La2PoH4 [R-3m], I substituting for Po, 1 in 4 by HSE06 => computed widest band gap in the vicinity of the Fermi level 1.861 eV, computed energy gap between occupied and unoccupied states 0.000 eV
CsPbBiCl6 [P312] by HSE06 => computed widest band gap in the vicinity of the Fermi level 4.453 eV, computed energy gap between occupied and unoccupied states 4.453 eV
MgZn4S3Te2 [R3m] by r2SCAN => computed widest band gap in the vicinity of the Fermi level 0.834 eV, computed energy gap between occupied and unoccupied states 0.834 eV
CaSiN2 (calcium silicon nitride) [Pna2_1], carbon replacing nitrogen (site 1 of 2), on 1 of 16 sublattice sites by HSE06 => computed widest band gap in the vicinity of the Fermi level 2.650 eV, computed energy gap between occupied and unoccupied states 1.751 eV, total magnetic moment per cell 1 Bohr magnetons, largest atomic spin magnetic moment 0.419 Bohr magnetons [expt.: undoped CaSiN2 (orthorhombic, Pbca): optical gap = 4.16 eV (powder, diffuse reflection spectrum)]
Ga3P2As [R3], antimony replacing arsenic (site 1 of 2), on 1 of 4 sublattice sites by HSE06 => computed widest band gap in the vicinity of the Fermi level 1.619 eV, computed energy gap between occupied and unoccupied states 1.619 eV
RuP3 [P-1], Sn substituting for P (site 4 of 6), 1 in 36 by rev-vdW-DF2 => computed widest band gap in the vicinity of the Fermi level 0.815 eV, computed energy gap between occupied and unoccupied states 0.000 eV
Pb4Sn3Se7 [C2/m], antimony replacing lead (site 2 of 2), on 1 of 12 sublattice sites by HSE06 (remark: doubtful: the cells may differ in a second way, such as a distortion that only some of them made, so their differences needn't come from the stated change) => computed widest band gap in the vicinity of the Fermi level 0.365 eV
TiV2MoO10 [P4] by r²SCAN+rVV10 => computed widest band gap in the vicinity of the Fermi level 1.592 eV, computed energy gap between occupied and unoccupied states 1.592 eV